DFT results

When the etch step (*O)2SiF2 + H2(g) → (*O)SiHF2 + *OH (H2 breaking the Si-O back bond; once the site has reacted with 1 HF) on a-SiO2 surface with OH coverage of 4.1 nm⁻² (central Si with r(Si–F) = 1.57, 1.58 Å and r(Si–O) = 1.60, 1.61 Å before reaction, scissile bond 1.61 Å, A_cell = 1.45 nm²) is calculated with RPBE//r2SCAN+rVV10 (remark: not checked against measurements; one patch of a glass that a learned potential made; one site of one small amorphous model; the surface is metastable, as it has a lower form), the initial-state adsorption energy E_ad (negative for binding) is 0.01 eV, the ΔE (separated reactants → product) is 0.69 eV and the E(product) − E(separated reactants) at the best site found is 0.61 eV.